{"formula": "zirconium tantalum boride (ZrTa3B4)", "sg": "Pmm2", "xc": "r²SCAN", "N(EF) with SOC [per eV per atom]": 0.21, "E_coh (SOC) [eV/atom]": 7.45}
{"formula": "Hf-Cu-Au compound HfCu2Au8", "sg": "C2/m", "xc": "r²SCAN", "N(EF) with SOC [per eV per atom]": 0.25}
{"formula": "Co3Sb5As", "sg": "P2/m", "xc": "r²SCAN", "N(EF) with SOC [per eV per atom]": 0.29}
{"formula": "HfZr3Cu4", "sg": "Cm", "xc": "r²SCAN", "N(EF) with SOC [per eV per atom]": 0.86, "E_coh (SOC) [eV/atom]": 4.94}
{"formula": "Mg-Ir-In compound Mg2Ir3In", "sg": "Cmmm", "xc": "r²SCAN", "N(EF) with SOC [per eV per atom]": 0.45}
{"formula": "magnesium tin sulfide (Mg2SnS)", "sg": "R-3m", "xc": "r²SCAN", "N(EF) with SOC [per eV per atom]": 0.12}
{"formula": "Hf-Rh-Pt-Ga compound HfRhPtGa", "sg": "I-4m2", "xc": "r²SCAN", "N(EF) with SOC [per eV per atom]": 0.11}
{"formula": "Sc-Pt-Ag compound Sc5PtAg4", "sg": "P4/mmm", "xc": "r²SCAN", "N(EF) with SOC [per eV per atom]": 0.64}
{"formula": "Hf-Rh-Au compound Hf4RhAu", "sg": "P4/mmm", "xc": "r²SCAN", "N(EF) with SOC [per eV per atom]": 0.51}
{"formula": "Y6Bi2AsTe3", "sg": "C2/m", "xc": "r2SCAN+rVV10", "N(EF) with SOC [per eV per atom]": 0.35}
{"formula": "Mn-Ru-Ir compound MnRu3Ir12", "sg": "P4/mmm", "xc": "r²SCAN", "N(EF) with SOC [per eV per atom]": 0.85, "E_coh (SOC) [eV/atom]": 6.24}
{"formula": "Y-Ir-Sn compound YIrSn3", "sg": "I4mm", "xc": "r²SCAN", "N(EF) with SOC [per eV per atom]": 0.27}
{"formula": "Cs3Pa2Se5F2", "sg": "I4/mmm", "xc": "r2SCAN+rVV10", "N(EF) with SOC [per eV per atom]": 0.93}
{"formula": "Os-Mn-Al compound Os2MnAl", "sg": "Fm-3m", "xc": "r²SCAN", "N(EF) with SOC [per eV per atom]": 0.40, "E_coh (SOC) [eV/atom]": 5.91}
{"formula": "Ni-Pt compound Ni2Pt", "sg": "Cmcm", "xc": "r²SCAN", "N(EF) with SOC [per eV per atom]": 1.20, "E_coh (SOC) [eV/atom]": 4.80}
{"formula": "CrNi12Sb3", "sg": "P4/mmm", "xc": "r²SCAN", "N(EF) with SOC [per eV per atom]": 0.71}